formula, symmetry, case, theory, remark, "mean distance from N to 3 In neighbours (for the defect's N, 64-site cell, one k-point) [Å]", "mean distance from P to 3 P neighbours (for the defect's P, 64-site cell, one k-point) [Å]", net spin moment [μB]
cubic InP, "F-43m, no. 216", "N-P pair (N_P–P_In), charge state 0, C_3v symmetry", r²SCAN, further local modes may be missing, 2.111, 2.281, 0